Simulation summary

With HSE, we obtain for the C-vacancy pair (CO–VO) in alpha-aluminium oxide (charge -1, spin 1/2, about C1 symmetry, nucleus: Al with 4 O at 1.82 to 2.04 Å and 1 C at 1.88 Å, 3.63 Å from the atom with the most spin) a quadrupole coupling constant CQ(²⁷Al) of -17.8 MHz, a quadrupole asymmetry parameter of 0.29, an atomic spin population (Voronoi partitioning) of 0.029 electrons, an atomic s spin population ρs (PAW sphere) of -0.002 electrons, a spin-up minus spin-down p occupation in the atom's PAW sphere of 0.004 electrons and a Nd↑ − Nd↓ in the atom's PAW sphere of 0.006 electrons.